When GdRh5Ga [R-3, #148] is calculated with PBE+U, the formation energy from the elements is -0.38 eV atom⁻¹.